DFT results

At the r²SCAN level, La2Zr2O5Se2 (space group I4/mmm) shows a 2p-projected electron count per O site in the occupied bands of 4.9, an oxygen 2p band centre (filled states only, valence band top at zero) of -3.83 eV, a 4p-projected electron count per Se site in the occupied bands of 4.6 and a selenium 4p band centre (filled states only, valence band top at zero) of -1.48 eV.

According to r2SCAN+rVV10, Na3PuTi2Te6 (space group C2/m) has a density of states at the Fermi energy of 0.054 per eV per atom.

At the r2SCAN+rVV10 level, Ba2BiAlS5 (space group Cmc21) shows a B/G of 1.99, a longitudinal sound velocity of 4.12 km/s, a transverse speed of sound of 2.26 km/s, an average speed of sound of 2.52 km/s, a Debye characteristic temperature of 251 K and a minimum lattice thermal conductivity of 0.54 W/m·K.

According to r²SCAN, Ag3V4O12 (space group P1) has an elastic stiffness constant C11 of 212 GPa, an elastic stiffness constant C12 of 58.3 GPa, an elastic stiffness constant C13 of 74.7 GPa, an elastic stiffness constant C22 of 71.4 GPa, an elastic stiffness constant C23 of 44.3 GPa and an elastic stiffness constant C33 of 119 GPa.

At the r²SCAN level, Nb2Ga3Al3 (space group P-4m2) shows an imaginary dielectric function ε_2 (interband only) at 0.5 eV of 10, an imaginary dielectric function ε_2 (interband only) at 0.75 eV of 10, an imaginary dielectric function ε_2 (interband only) at 1 eV of 11, an imaginary dielectric function ε_2 (interband only) at 1.25 eV of 12, an imaginary dielectric function ε_2 (interband only) at 1.5 eV of 21 and an imaginary dielectric function ε_2 (interband only) at 2 eV of 23.

At the r²SCAN level, YNi2IrB (space group P4/mmm) shows a 4d-projected electron count per Y site in the occupied bands of 2.1, a centre of gravity of the occupied Y 4d states with respect to the Fermi energy of -3.37 eV, a 3d-projected electron count per Ni site in the occupied bands of 8.8, a centre of gravity of the occupied Ni 3d states with respect to the Fermi energy of -2.28 eV, a 5d-projected electron count per Ir site in the occupied bands of 8.0 and a centre of gravity of the occupied Ir 5d states with respect to the Fermi energy of -3.58 eV.

At the r²SCAN level, NiCuSb2 (space group P-3m1) shows a bare plasma frequency ω_pl of 6.23 eV, a square root of the mean-square Fermi velocity of 8.83 ×10⁵ m/s, a resistivity–mean free path product (ρλ) of 11.7 ×10⁻¹⁶ Ω m², a minimum unscreened plasma frequency of 5.15 eV, a max. plasma freq. of 6.70 eV and a resistivity–mean free path product along the best axis of 10.4 ×10⁻¹⁶ Ω m².

At the r²SCAN level, TaPt9In2 (space group P4/mmm) shows a volume-normalized absorption cross section of a small nanosphere in water (400–700 nm) of 9.6 μm²/μm³ and a volume-normalized absorption cross section of a small nanosphere in water (700–1350 nm) of 2.5 μm²/μm³.

According to r²SCAN, LaGaN (space group R-3m) (remark: metallic, and in good metals electrons carry most of the heat) has a B/G of 1.83, a longitudinal sound velocity of 5.08 km/s, a transverse speed of sound of 2.86 km/s, an average speed of sound of 3.18 km/s, a Debye characteristic temperature of 353 K and a minimum lattice thermal conductivity of 0.84 W/m·K.

According to r²SCAN, Sr2CuF6 (space group I4/mmm) has an energy separation to the next valence band of the same spin of 0.93 eV.

At the r2SCAN+rVV10 level, PtTeCl2 (space group P-1) shows a hole mass 14° off [1−1−1] of 1.0 m_e, a hole mass 14° off [1−11] of 1.9 m_e and a hole mass 18° off [110] of 2.4 m_e.

At the r²SCAN level, Fe2AlGe (space group Fm-3m) shows a mean atoms-in-molecules (AIM) charge on Fe of -0.84 e, a mean atoms-in-molecules (AIM) charge on Al of 1.99 e and a mean atoms-in-molecules (AIM) charge on Ge of -0.31 e.